DFT results

TiTaFeCoAs2 in Pmn21 was studied in r2SCAN, where its calculated gap's slope with the logarithm of the volume equals -0.41 eV, its gap's slope with pressure equals 2.1 meV per GPa and its calculated least direct gap's slope with the logarithm of the volume equals -1.73 eV. HgAl2SiO6 in C2 was studied in r2SCAN, where its calculated gap's slope with the logarithm of the volume equals -3.84 eV, its gap's slope with pressure equals 28.4 meV per GPa and its calculated least direct gap's slope with the logarithm of the volume equals -4.66 eV. Within r2SCAN+U, Y7Cu16TaO32 in C2 is found to have a calculated gap's slope with the logarithm of the volume of 0.29 eV, a gap's slope with pressure of -1.6 meV per GPa and a growth of the moments for 1% more volume of 0.07 %.